First-principles data

| crystal | symmetry | case | theory | result |
|---|---|---|---|---|
| Mg5Sc3 | Cmmm | tantalum on the scandium site (14-fold site), sublattice concentration 1/12 | r²SCAN+rVV10 | density of electronic states g(E) within roughly 0.4 eV on either side of the Fermi level 0.763 states/eV per atom |
| TiSi3O8 | Immm | - | rigid-ion Morse (force field) | elastic-constant Debye temperature TD 911.7 K |
| ordered Sn0.3Ge0.3Si0.4 | Cm | neutral germanium monovacancy (next to 1 Ge and 3 Si), 30 atoms/cell | HSE06 hybrid DFT | theoretical energy gap between occupied and unoccupied states 0.000 eV |
| AlB2N3 | P6_3mc | - | DFT-LDA | theoretical max. energy gap near EF 3.582 eV; theoretical energy gap between occupied and unoccupied states 3.582 eV |
| Pb2HfTiO6 | Cm | - | HSE06 hybrid DFT | theoretical max. energy gap near EF 3.876 eV; theoretical energy gap between occupied and unoccupied states 3.876 eV |
| D022 titanium trialuminide | - | lead on the aluminum site (site 1 of 2), sublattice concentration 1/27 | r²SCAN+rVV10 | density of electronic states g(E) within roughly 0.4 eV on either side of the Fermi level 0.399 states/eV per atom |
| ZrF4 | Ccce | sheet, 2 layers | rVV10 | cleavage energy Ecl 0.28 J m⁻² |
| Sr3Au4Cu2 | C2/m | - | r2SCAN meta-GGA | density of electronic states g(E) within roughly 0.2 eV on either side of the Fermi level 0.363 states/eV per atom |